DFT results

monoclinic Mn$_{2}$VO$_{4}$ (space group C2/m) / GGA-PBEsol (remark: not the ground state) / mean distance from the Mn site to its 4 nearest neighbours: 2.009 Å
Mn4S3Te (space group Cm) / r²SCAN (remark: not the ground state) / mean distance from the Mn site to its 4 nearest neighbours: 2.527 Å